Computed values

When CdTe(001) contacted by K is calculated with r2SCAN meta-GGA, the interface energy per unit area is -1.96 J m-2.